Simulation summary

Formula  Space group  Case  Functional  Mean electron mass [m_e]
TlRbLi$_2$TeSe  Pm  +3% isotropic strain within the (001) plane  PBEsol  0.41